Calculated properties

crystal & symmetry & system & method & remark & result \\
\hline
ordered GaTe0.5Se0.375S0.125 & P3m1 & zinc on the gallium site (site 7 of 8), doped with 3.12% zinc & PBE+D3(BJ) & doubtful & net spin magnetisation per cell 0.001 μ_B; largest local magnetic moment (spin contribution) 0.000 μ_B \\
α-quartz GeO2 & P3221 & (0001) surface, 9.4 Å film & PBE+D3(BJ) & - & E_vac − E_CBM 4.9 eV \\